Computed values

formula, symmetry, method, theoretical bandgap energy [eV]
NiNa2N, "P-3m1, No. 164", DFT (r2SCAN), 0.00